| formula | space group | system | theory | remark | result | expt. |
|---|---|---|---|---|---|---|
| TeSeMoO9 | Amm2 | - | PBE | - | volumetric mass density 4.613 g/cc; mean nearest-neighbour distance 1.860 angstrom; unit-cell edge length a 3.794 angstrom; cell parameter along the b axis 5.322 angstrom; lattice parameter c 15.92 angstrom; average distance from the Se site to its 6 nearest neighbors 1.851 angstrom | - |
| In<sub>2</sub>CS | P3m1, #156 | +2% equibiaxial strain in (0001), other strain components zero | PBEsol | - | lowest Γ-point phonon frequency excluding acoustic modes (imaginary reported as negative) 66.83 1/cm | - |
| rock-salt LuTe | Fm-3m | - | PBE+D3(BJ) | - | calculated band gap 0.0 eV | - |
| CuZr | Cmcm | +3% biaxial strain in the (100) plane, other dimensions held | PBEsol | - | density of electronic states g(E) within roughly 0.2 eV on either side of the Fermi level 1.006 states/eV per atom; mean Fermi velocity ⟨v<sub>F</sub>⟩ 2.334 10⁵ m/s; strain energy 25.49 meV atom⁻¹; half-trace of the in-plane stress tensor (compression negative) 7.876 GPa | - |
| CuMgSe<sub>2</sub> | P-6m2, #187 | - | revPBE+D3(BJ) | - | density of electronic states g(E) within roughly 0.4 eV on either side of the Fermi level 0.459 states/eV per atom | - |
| BaSn3 | Pm-3m | - | r2SCAN | - | lowest Γ-point phonon frequency excluding acoustic modes (imaginary reported as negative) -83.10 1/cm | - |
| Ti<sub>3</sub>Zn | Pmm2, #25 | +1.5% equibiaxial strain in (001), other strain components zero | LDA (VWN) | - | density of electronic states g(E) within roughly 0.2 eV on either side of the Fermi level 1.089 states/eV per atom; mean Fermi velocity ⟨v<sub>F</sub>⟩ 1.457 10⁵ m/s | - |
| MgCdS<sub>2</sub> | R-3m, #166 | biaxially strained by +1.5% in the (0001) plane | PBEsol | - | electron effective mass 0.28 m_e | - |
| Li<sub>6</sub>CdCl<sub>8</sub> | Fm-3m, #225 | - | SevenNet-0 (machine-learned potential) | without LO-TO splitting | maximum zone-center phonon frequency (no LO-TO splitting) 340 1/cm | - |
| Ag | Cmcm, #63 | - | LDA | - | density of electronic states g(E) within roughly 0.2 eV on either side of the Fermi level 0.235 states/eV per atom; mean Fermi velocity ⟨v<sub>F</sub>⟩ 13.16 10⁵ m/s; energy relative to the face-centred cubic (fcc) structure 124.2 meV atom⁻¹ | - |
| MgZnTe<sub>2</sub> | P3m1, #156 | biaxially strained by +4.5% in the (11-20) plane | revPBE | - | cell volume per atom 35 A^3/atom | - |
| zircon-type LuVO4 | I41/amd | - | r2SCAN+rVV10 | - | harmonic average of the effective mass of holes over crystal directions 4.211 m_e | - |
| rock-salt TiN | Fm-3m | +0.8% biaxial strain in the (111) plane | PBEsol | - | unit-cell edge length a 4.221 angstrom; volumetric mass density 5.466 g/cc; mean nearest-neighbour distance 2.110 angstrom; smallest first-neighbour distance of titanium 2.110 angstrom; longest Ti bond length in the first coordination shell 2.110 angstrom; strain perpendicular to the (111) plane -0.558 % | unstrained TiN (cubic, Fm-3m): a = 4.24 Å (298 K), density 5.4 g/cm³ (293 K) |
| In<sub>2</sub>GaBAs<sub>4</sub> | I-4, #82 | biaxially strained by +1% in the (100) plane | AM05 | - | harmonic average of the effective mass of holes over crystal directions 0.083 m_e | - |
| In<sub>2</sub>TeS | Fmmm, #69 | biaxially strained by +0.8% in the (001) plane | r2SCAN | - | cell volume per atom 30 A^3/atom | - |
| CdTeMoO<sub>6</sub> | - | ultrathin sheet, biaxial strain ε<sub>∥</sub> = +1.5% | LDA | - | average in-plane stress σ<sub>2D</sub> (+ tensile, − compressive) 2.444 N/m | - |